Simulation summary

| crystal | case | functional | remark | result |
|---|---|---|---|---|
| AlCl3 adsorbed on GaN(0001), with NH2 on three in four of the top Ga atoms and NH3 on the rest | coverage 0.95 per nm², intact | RPBE-D3//r²SCAN+rVV10 | not checked against measurements; the slab has an unscreened polarization field; counts from the monomer, though the vapour can be largely dimers | adsorbate binding energy E_b (more negative = stronger binding) -1.72 eV |
| SiH3(NMe2) adsorbed on hydroxylated bixbyite Y2O3(111), with 3.1 bridging OH per nm² | molecular adsorbate, areal density 0.52 nm⁻² | rev-vdW-DF2//r²SCAN+rVV10 | not checked against measurements | adsorbate binding energy E_b (more negative = stronger binding) -1.20 eV |
| CoCp(CO)2 adsorbed on amorphous SiO2 with 4.1 Si-CH3 per nm² | molecular adsorbate, areal density 0.69 nm⁻² | RPBE-D3//r²SCAN+rVV10 | not checked against measurements; one small patch, and a learned potential made the glass | adsorbate binding energy E_b (more negative = stronger binding) -0.61 eV |
| Ni(CO)4_ad on the mixed Ni–Si termination of NiSi(111) already covered by Si adatoms at an areal density of 5.2 nm⁻² | 1.16 nm² surface supercell | RPBE//rev-vdW-DF2 | the same calculation in rev-vdW-DF2 missed its lab check on clean surfaces; the surface itself rearranges; an adsorbed state may be short-lived | adsorption energy ΔE_ads (exothermic negative) 1.43 eV; change in adsorption energy relative to the clean surface (positive = weaker binding) 0.93 eV |
| SiClI3 adsorbed on Si-terminated C49-TiSi2(021) (axes a < c < b) | - | optB88-vdW//rev-vdW-DF2 | the same calculation in rev-vdW-DF2 missed its lab check; some starts fell apart, so it may be short-lived | adsorption energy ΔE_ads (exothermic negative) -0.73 eV; formation energy with HCl(g), SiH4(g), HI(g) and H2(g) as reference species -3.56 eV |
| AlH3(NEtMe2) adsorbed on bare Cu(111) | molecular adsorbate, areal density 1.14 nm⁻² | vdW-DF2 | the same calculation in r2SCAN+rVV10 missed its lab check; at best metastable, as a reacted form is lower in r2SCAN+rVV10 | adsorbate binding energy E_b (more negative = stronger binding) -0.76 eV |
| CH3CH2NHCH3 adsorbed on Ru(10-15) | - | r²SCAN+rVV10//rev-vdW-DF2 | the same calculation in rev-vdW-DF2 missed its lab check | adsorption energy ΔE_ads (exothermic negative) -2.06 eV; ΔE_form with CH4, NH3 and H2 gases as the energy reference 0.67 eV |
| ZnMe2 adsorbed on β-Si3N4(0001) with 6.0 NH2 and 6.0 NH per nm² | coverage 0.67 per nm², intact | r²SCAN+rVV10 | not checked against measurements | adsorbate binding energy E_b (more negative = stronger binding) -0.62 eV |
| thiophene adsorbed on Si(100)-(2×1), with one H on each dimer atom | molecular adsorbate, areal density 0.85 nm⁻² | ωB97M-V//r²SCAN+rVV10 | not checked against measurements | adsorbate binding energy E_b (more negative = stronger binding) -0.38 eV |
| Si(OEt)4 adsorbed on bare W(110) | molecular adsorbate, areal density 0.88 nm⁻² | r²SCAN+rVV10 | this method missed its lab check; partly dissociated, with a bond stretched by over 18%; at best metastable, as a reacted form is lower in r2SCAN+rVV10 | adsorbate binding energy E_b (more negative = stronger binding) -2.68 eV |
| Al(CH3CH(CH2)CH3)2Cl adsorbed on Al/Co-terminated CoAl(110) | - | rev-vdW-DF2 | this method missed its lab check; some starts fell apart, so it may be short-lived | adsorption energy ΔE_ads (exothermic negative) -2.08 eV; E_f (vs. Al(s), CH4(g), HCl(g), H2(g)) 1.93 eV |
| H2S adsorbate on a hydroxylated monoclinic HfO2(001) surface with a bridging OH coverage of 7.6 per nm² | molecular adsorbate, areal density 0.95 nm⁻² | rev-vdW-DF2//r²SCAN+rVV10 | not checked against measurements | adsorbate binding energy E_b (more negative = stronger binding) -0.55 eV |
| 1,3-CHD(ads) on Mo(110) | chd: 1,3-cyclohexadiene | RPBE//rev-vdW-DF2 | the same calculation in rev-vdW-DF2 missed its lab check | adsorption energy ΔE_ads (exothermic negative) -1.00 eV; ΔE_f [CH4(g)/H2(g) reference] 6.26 eV |
| Al(Me-amd)(CH3)2 adsorbed on Co(0001) | Me-amd: N,N'-dimethylacetamidinate | optB88-vdW//rev-vdW-DF2 | the same calculation in rev-vdW-DF2 missed its lab check | adsorption energy ΔE_ads (exothermic negative) -1.74 eV; E_f (vs. Al(s), CH4(g), NH3(g), H2(g)) 2.56 eV |
| NH3 adsorbed on chlorinated α-Al2O3(0001), with 5.1 terminal Cl and 5.1 bridging OH per nm² | molecular adsorbate, areal density 0.73 nm⁻² | HSE06-D3//r²SCAN+rVV10 | not checked against measurements; at best metastable, as a reacted form is lower in r2SCAN+rVV10 | adsorbate binding energy E_b (more negative = stronger binding) -0.99 eV |
| AlMe2Cl adsorbed on fluorinated β-Ga2O3(010), with 2.9 terminal F and 8.7 bridging F per nm² | molecular adsorbate, areal density 0.73 nm⁻² | RPA@PBEsol//r²SCAN+rVV10 | not checked against measurements; counts from the monomer, though the vapour can be largely dimers; the surface is metastable, as it has a lower form; at best metastable, as a reacted form is lower in r2SCAN+rVV10 | adsorbate binding energy E_b (more negative = stronger binding) -2.01 eV |
| surface-bound H2O on silicon-terminated TaSi2(10-12) | - | r²SCAN+rVV10//rev-vdW-DF2 | the same calculation in rev-vdW-DF2 missed its lab check | adsorption energy ΔE_ads (exothermic negative) -0.53 eV |
| SiMe2(NMe2)2 adsorbed on bare rutile TiO2(110) | coverage 0.87 per nm², intact | RPBE-D3//r²SCAN+rVV10 | not checked against measurements; depends on the slab's thickness | adsorbate binding energy E_b (more negative = stronger binding) -1.31 eV |
| surface-bound MoO2I on silicon-terminated Mo3Si(110) | - | r²SCAN+rVV10//rev-vdW-DF2 | the same calculation in rev-vdW-DF2 missed its lab check | adsorption energy ΔE_ads (exothermic negative) -4.92 eV; E_f (vs. Mo(s), HI(g), H2O(g), H2(g)) -3.02 eV |
| Cl/m-ZrO2(-111) (bare surface) | surface concentration 0.75E14 cm-2 | RPBE-D3//r²SCAN+rVV10 | not checked against measurements | adsorbate binding energy E_b (more negative = stronger binding) -1.24 eV; adsorption energy per half Cl2 molecule consumed, free Cl2 as reference 0.05 eV |
| HfCp2Me2 adsorbed on bare monoclinic WO3(001) | molecular adsorbate, areal density 0.92 nm⁻² | ωB97M-V//r²SCAN+rVV10 | not checked against measurements; at best metastable, as a reacted form is lower in r2SCAN+rVV10 | adsorbate binding energy E_b (more negative = stronger binding) -1.14 eV |
| Ru(EtCp)2 adsorbed on Ir(111), with a quarter layer of O in fcc hollows (2×2) | molecular adsorbate, areal density 0.98 nm⁻² | r²SCAN+rVV10 | not checked against measurements; partly dissociated, with a bond stretched by over 18% | adsorbate binding energy E_b (more negative = stronger binding) -1.71 eV |
| AlMe2Cl adsorbed on bare diamond(100), with symmetric dimers (2×1) | molecular adsorbate, areal density 0.99 nm⁻² | RPBE-D3//r²SCAN+rVV10 | the same calculation in r2SCAN+rVV10 missed its lab check; partly dissociated, with a bond stretched by over 18%; counts from the monomer, though the vapour can be largely dimers; at best metastable, as a reacted form is lower in r2SCAN+rVV10 | adsorbate binding energy E_b (more negative = stronger binding) -1.11 eV |
| C6H6 adsorbate on Al-terminated γ-TiAl (110) | - | optB88-vdW//rev-vdW-DF2 | the same calculation in rev-vdW-DF2 missed its lab check | adsorption energy ΔE_ads (exothermic negative) -0.56 eV; ΔE_f [CH4(g)/H2(g) reference] 5.72 eV |